Computed values

When a neutral carbon-on-germanium antisite defect (CGe) (site 2 of 5) in monoclinic C3 Ge5 Si5 Sn3 [Pm] (32-atom cell, from the pure elements) is calculated with hybrid DFT (HSE06) (remark: doubtful: it includes the strain energy of another functional's geometry), the formation energy is 1.9 eV.

When a neutral silver vacancy (VAg) (site 3 of 3) in tetragonal Ag5 Mg1 Sc4 [P4/mmm] (40-atom cell, from the pure elements) is calculated with DFT-PBEsol, the formation energy is 1.5 eV.